With r2SCAN, we obtain for KCuAgBiCl₆ (space group R3, #146) (remark: doubtful: the cell and its end members may not have kept one structure) an energy of mixing from KCu2BiCl6 and KAg2BiCl6 in the R-3 structure of 0.063 meV/atom.